Calculated properties

[r2SCAN meta-GGA] ZnPd5 (space group Cmcm), C interstitial: binding energy of one added C atom = -0.12 eV, volume that one added C atom takes up = 7.0 Å³, change of the cell's net moment with one C atom added = -1.35 μB
[r2SCAN meta-GGA] Ni4ZrSi2 (space group P4_2/mnm), C interstitial: binding energy of one added C atom = -1.59 eV, volume that one added C atom takes up = 8.2 Å³, change of the cell's net moment with one C atom added = 0.00 μB
[r2SCAN meta-GGA] Ga3Ni13Ho6 (space group P-3m1), C interstitial (remark: 4f moments left out): binding energy of one added C atom = -0.28 eV, volume that one added C atom takes up = 10.0 Å³, change of the cell's net moment with one C atom added = 0.00 μB
[r2SCAN meta-GGA] In7Pd16La6 (space group Fm-3m), C interstitial: binding energy of one added C atom = -0.19 eV, volume that one added C atom takes up = -6.8 Å³, change of the cell's net moment with one C atom added = -1.12 μB
[r2SCAN meta-GGA] Ni3InGa2 (space group P6/mmm), interstitial C: binding energy of one added C atom = -2.62 eV, volume that one added C atom takes up = 10.4 Å³, change of the cell's net moment with one C atom added = 0.00 μB
[r2SCAN meta-GGA] W18C19 (space group P-6), C interstitial: binding energy of one added C atom = 1.73 eV, volume that one added C atom takes up = -5.6 Å³, change of the cell's net moment with one C atom added = 0.00 μB
[r2SCAN meta-GGA] Ni4SmSi (space group Cmmm), C interstitial (remark: 4f moments left out): binding energy of one added C atom = -1.38 eV, volume that one added C atom takes up = 12.2 Å³, change of the cell's net moment with one C atom added = 0.00 μB
[r2SCAN meta-GGA] NiPt5 (space group I4/mmm), interstitial C: binding energy of one added C atom = -0.55 eV, volume that one added C atom takes up = 2.4 Å³, change of the cell's net moment with one C atom added = -4.05 μB
[r2SCAN meta-GGA] GaNi3Sb (space group P-6m2), C interstitial: binding energy of one added C atom = -2.20 eV, volume that one added C atom takes up = 14.5 Å³, change of the cell's net moment with one C atom added = 0.00 μB